AlN, defect pair of a B atom occupying an Al lattice site and a Si atom occupying an Al lattice site, charge 0, spin 1/2, about C1 symmetry, nucleus: Al with 4 N at 1.89 to 1.94 Å, 3.09 Å from the atom with the most spin by DD-PBE0 on HSE06 geometries (remark: the isotropic part lacks core polarization) → ²⁷Al isotropic hyperfine coupling constant 29.4 MHz, b(²⁷Al) = (A_∥ − A_iso)/2 1.83 MHz